We ran RPBE//rev-vdW-DF2 on SiH₃F/δ-Ni₂Si(100) (Ni-terminated, axes b < a < c) (remark: the same calculation in rev-vdW-DF2 missed its lab check on binding energies) and found that its harmonic Gibbs free energy of adsorption at 10 Pa and 200 °C is 0.00 eV, its harmonic Gibbs free energy of adsorption at 10 Pa and 300 °C is 0.25 eV and its harmonic Gibbs free energy of adsorption at 10 Pa and 400 °C is 0.49 eV.

When (CH₃)₂NNH₂* on Hf/N-terminated HfN(100) is calculated with optB88-vdW//rev-vdW-DF2 (remark: the same calculation in rev-vdW-DF2 missed its lab check on binding energies; the program warned about an electronic state), the harmonic Gibbs free energy of adsorption at 10 Pa and 200 °C is -0.16 eV, the harmonic Gibbs free energy of adsorption at 10 Pa and 300 °C is 0.11 eV and the harmonic Gibbs free energy of adsorption at 10 Pa and 400 °C is 0.38 eV.

We ran optB88-vdW//rev-vdW-DF2 on CF₂O adsorbed on the Ru(0001) surface (remark: the same calculation in rev-vdW-DF2 missed its lab check on binding energies; some starts fell apart, so it may be short-lived) and found that its harmonic Gibbs free energy of adsorption at 10 Pa and 200 °C is 0.35 eV, its harmonic Gibbs free energy of adsorption at 10 Pa and 300 °C is 0.61 eV and its harmonic Gibbs free energy of adsorption at 10 Pa and 400 °C is 0.87 eV.

We ran optB88-vdW//rev-vdW-DF2 on CH₃CH(CH₃)OH* on N/Ti-terminated TiN(100) (remark: the same calculation in rev-vdW-DF2 missed its lab check on binding energies) and found that its harmonic Gibbs free energy of adsorption at 10 Pa and 200 °C is 0.34 eV, its harmonic Gibbs free energy of adsorption at 10 Pa and 300 °C is 0.59 eV and its harmonic Gibbs free energy of adsorption at 10 Pa and 400 °C is 0.84 eV.

We ran optB88-vdW//rev-vdW-DF2 on NCCHO adsorbed on Cu(111) (remark: the same calculation in rev-vdW-DF2 missed its lab check on binding energies) and found that its harmonic Gibbs free energy of adsorption at 10 Pa and 200 °C is 0.58 eV, its harmonic Gibbs free energy of adsorption at 10 Pa and 300 °C is 0.83 eV and its harmonic Gibbs free energy of adsorption at 10 Pa and 400 °C is 1.09 eV.

We ran RPBE//rev-vdW-DF2 on adsorbed C₂H₂ on Si-terminated NiSi₂(111) (remark: the same calculation in rev-vdW-DF2 missed its lab check on binding energies) and found that its harmonic Gibbs free energy of adsorption at 10 Pa and 200 °C is 0.02 eV, its harmonic Gibbs free energy of adsorption at 10 Pa and 300 °C is 0.29 eV and its harmonic Gibbs free energy of adsorption at 10 Pa and 400 °C is 0.55 eV.

When CH₃I adsorbed on C49 TiSi₂(021) with Si termination (a < c < b setting) is calculated with rev-vdW-DF2 (remark: this method missed its lab check on binding energies), the harmonic Gibbs free energy of adsorption at 10 Pa and 200 °C is 0.58 eV, the harmonic Gibbs free energy of adsorption at 10 Pa and 300 °C is 0.80 eV and the harmonic Gibbs free energy of adsorption at 10 Pa and 400 °C is 1.02 eV.

When cyclo-CH₂CH₂CH₂CH₂CH₂CH₂ adsorbed on Rh(211) is calculated with rev-vdW-DF2 (remark: this method missed its lab check on binding energies), the harmonic Gibbs free energy of adsorption at 10 Pa and 200 °C is 0.29 eV, the harmonic Gibbs free energy of adsorption at 10 Pa and 300 °C is 0.52 eV and the harmonic Gibbs free energy of adsorption at 10 Pa and 400 °C is 0.74 eV.